Simulation summary

Q: What does r2SCAN+rVV10 give for an F atom (bonded to As of the surface) of reacted F2 (split into F (on As) and F (on Ga)) on clean (110)-oriented GaAs surface (areal coverage of 0.74 per square nanometer) (remark: other products may be lower)?
A: The distance from adsorbate F to the bonded surface As atom is 1.77 Å and the z − z(top heavy atom of the adsorbate-free surface) is 0.9 Å.

Q: What does LAK on r2SCAN geometries give for a Zn atom (bonded to 4 O; 2.64 Å from the defect) at two interstitial H from a split H2 (charge 0; as one H on metal and a hydroxyl; the metals nearest to either H are Zn at 1.6 Å, Zn at 2.4 Å, In at 2.5 Å, Zn at 2.6 Å and In at 2.7 Å) in a-InZnO (In:Zn = 2:1) (remark: such values missed their lab check; a learned potential made the glass)?
A: The zinc-67 quadrupolar coupling C_Q is 42.4 MHz.

Task: estimate the RPBE at r2SCAN's lattice result for the N_O-Ti_Zr associate in monoclinic ZrO2 [P2_1/c, monoclinic] (charge +3, at a 3-fold site of O, C1 symmetry, local vibrational mode: the only one) (remark: its lab check passed, but had no case like this).
Answer: harmonic frequency ω 902 cm-1

Task: estimate the DFT-HSE06 result for N on O's site next to Si on Al's site in theta-Al2O3 [C2/m] (in its lowest form at each charge) (remark: the supercell may bias an open shell's anisotropy; its two charges lie on unlike sites or axes; not checked against measurements).
Answer: thermodynamic transition level ε(+1/0) relative to the valence band maximum at a hydrostatic volumetric strain of -1.5% 1.642 eV, thermodynamic transition level ε(+1/0) relative to the valence band maximum at a hydrostatic volumetric strain of +1.5% 1.678 eV, CTL (+1/0) referenced to the valence band edge, -2% in-plane biaxial strain on (001) 1.588 eV, CTL (+1/0) referenced to the valence band edge, +2% in-plane biaxial strain on (001) 1.765 eV, (+1/0) charge transition level above the VBM at -1% strain under uniaxial stress along [100] 1.661 eV and (+1/0) charge transition level above the VBM at +1% strain under uniaxial stress along [100] 1.661 eV

Task: estimate the r2SCAN with half a core hole result for an O atom (neighbours Ga at 1.95 Å (which has 5 O), In at 2.14 Å (5 O), In at 2.23 Å (6 O)) in a-InGaO (In:Ga = 1:2) (defect-free, melt-quenched sample 5, broadened by 1 eV, energy scale aligned to the experimental peak of ZnO) (remark: such values missed their lab check; a learned potential made the glass).
Answer: leading-edge position of the O K-edge XAS at σ_abs = 0.25 Mb 531.21 eV, E_centroid (O K-edge XAS, 528–548 eV) 538.52 eV, X-ray absorption peak energy E_p (O K edge, 1st of 2 peaks) 534.5 eV and O K-edge XAS peak position (peak 2 of 2) 538.6 eV

Q: What does r2SCAN molecular dynamics give for the recoil ejection of F from the surface of clean Al(111) surface after addition of 4.8 F/nm² (8.143 eV F recoil perpendicular to and away from the surface, outermost site, 1 F–Al surface bond, cell area 0.83 nm², 0 K, one run)?
A: The maximum attractive force on the departing F atom is 4.73 eV/Å, the outward z-displacement of F at max. force is 0.53 Å, the ejection angle from the surface normal as the F clears the surface is 2 degrees, the E_kin,∥(F) on clearing the surface is 0.00 eV, the total kinetic energy of the slab atoms at the moment the F comes clear is 0.47 eV and the largest substrate-atom displacement u_max at the instant the emitted F gets clear is 0.57 Å.

Q: What does DFT (LDA) give for the AbbA AbbA stacking of a parallel GaSe bilayer (layers pressed together at 2 GPa, registry given from bottom to top, anions as capital letters) (remark: not checked against measurements)?
A: The E − E(AbbA BccB), or H − H(AbbA BccB) is 160.53 meV per unit cell and the spacing of the atomic planes bounding the van der Waals gap is 3.501 Å.

Task: estimate the DFT-r2SCAN result for an In atom (neighbours O at 2.04, 2.20, 2.21, 2.35 and 2.43 Å; H at 1.89 Å; nearest metal Zn at 3.18 Å; 1.89 Å from the defect) at an O vacancy with one H 3.7 Å away (charge +1; as H on metal; the missing O was bonded to 3 In and 1 Zn; the metals nearest to the vacant site are Zn at 1.6 Å, In at 2.1 Å, In at 2.6 Å, Zn at 3.0 Å and In at 3.0 Å) in amorphous oxide with a metal composition of In:Ga:Zn = 5:1:3 (remark: not checked against measurements; a learned potential made the glass; without the cell's charged background, about 0.2 eV higher per unit of positive charge; with the core hole its sign may differ).
Answer: initial-state chemical shift of the In 1s binding energy from its mean in the defect-free film 0.36 eV and defect-induced initial-state shift in the In 1s binding energy of the same atom 0.43 eV

Q: What does rev-vdW-DF2 give for CH3CH(CH3)OH(ads) → CH3CH(CH2)OH(ads) + H(ads) on Ru(0001) at a PhEt precoverage of 1.3 nm⁻² (1.59 nm² cell, PhEt: ethylbenzene)?
A: The C-H bond length in the transition state (breaking bond) is 1.50 Å, the imaginary frequency of the transition state (magnitude, rigid slab) is 966 cm-1, the net adsorbate charge at the transition state from Bader analysis is -0.19 e and the ΔZPE‡ (forward) is -0.16 eV.

Q: What does optB88-vdW//rev-vdW-DF2 give for the elementary step TiCl2* + H* → TiCl* + HCl* on Si/Ti-terminated Ti5Si3(0001) (remark: the same calculation in rev-vdW-DF2 missed its lab check; the program warned about an electronic state; the path's real top is probably higher; probably too high; only an estimate, as no saddle converged)?
A: The activation energy E_a (reference: reactants adsorbed separately) is 3.69 eV.

Task: estimate the r2SCAN+rVV10 result for the reaction Si2H6(g) → SiH3* + SiH3* (dissociative adsorption) at the two atoms of one dimer (bare As and bare As) on bare AlAs(001)-c(4×4)β (block-centre dimer, cell 1.28 nm²) (remark: other bonds change too).
Answer: change in the supercell dipole normal to the surface (positive outward), products adsorbed vs. before the step 0.39 e Å

Task: estimate the DFT (LDA) result for RP-structured Ba4Ti3O10 (stress-free, space group Fmm2, the ideal Ruddlesden-Popper cell's axes a ≤ b) (remark: not checked against measurements; the cell is polar, so this may be a frozen ferroelectric's response).
Answer: polarization P from ionic displacements and formal charges 9.5 μC cm⁻²

Task: estimate the DFT-HSE06 result for an Ir_Si center in Si2CN4 [Aea2, orthorhombic] (remark: spin-orbit coupling matters here, and is left out; less sure for a partly filled d or f shell; the host's gap may be too narrow).
Answer: (+/0) donor level above the valence band 1.40 eV, (+/0) donor level below the conduction band 4.38 eV, (0/−) acceptor level above the valence band 2.54 eV, (0/−) acceptor level below the conduction band 3.24 eV, (−/2−) double acceptor level above the valence band 4.32 eV and (−/2−) double acceptor level below the conduction band 1.47 eV

Task: estimate the DFT-r2SCAN result for the Ge_La-V_O associate in hexagonal La2O3 (charge state -1, at the O site coordinated by 4 La at 2.37–2.45 Å) (remark: such values missed their lab check, which had only other elements).
Answer: La 3d XPS binding energy shift from the pristine host (initial-state approximation, one atom 2.8 Å away from the defect center) -0.12 eV, La 3d XPS binding energy shift from the pristine host (initial-state approximation, one atom 3.1 Å away from the defect center) -0.03 eV, La 3d XPS binding energy shift from the pristine host (initial-state approximation, one atom 3.2 Å away from the defect center) -0.01 eV, La 3d XPS binding energy shift from the pristine host (initial-state approximation, one atom 3.4 Å away from the defect center) -0.02 eV, La 3d XPS binding energy shift from the pristine host (initial-state approximation, one atom 3.9 Å away from the defect center) -0.13 eV and La 3d XPS binding energy shift from the pristine host (initial-state approximation, one atom 4.3 Å away from the defect center) 0.00 eV

Task: estimate the HSE06 on r2SCAN geometries result for an O atom (bonded to 1 In and 3 Zn; 2.35 Å from the defect) at an O vacancy with one H 2.1 Å away (charge -1; as H on metal; the missing O was bonded to 2 In and 2 Zn; the metals nearest to the vacant site are Zn at 1.7 Å, In at 2.0 Å, Zn at 2.3 Å, In at 2.6 Å and Zn at 2.6 Å) in a-InZnO (In:Zn = 1:3) (remark: such values missed their lab check; a learned potential made the glass; it may ionize in a larger cell; metals trap two of the electrons, and in HSE06 such forms are almost never as stable as charge +1).
Answer: ¹⁷O C_Q 2.47 MHz

Task: estimate the harmonic transition-state theory on r2SCAN+rVV10//rev-vdW-DF2 result for the reaction SiH3Cl* → SiH3* + Cl* on Si-terminated tetragonal MoSi2(112) precovered with 2.4 (CH3)3CN per nm² (surface cell area 1.65 nm²) (remark: the same calculation in rev-vdW-DF2 missed its lab check on clean surfaces' barriers; the barrier may be too low, as DFT didn't follow the whole path).
Answer: decadic logarithm of the forward rate coefficient in s⁻¹ at 200 °C -0.7, decadic logarithm of the forward rate coefficient in s⁻¹ at 300 °C 1.6, decadic logarithm of the forward rate coefficient in s⁻¹ at 400 °C 3.3, lg(k_rev/s⁻¹) at 300 °C, site-normalised, unit coverages -5.1 and log10 of the reactive sticking coefficient at 300 °C, neglecting site blocking by the layer -10.8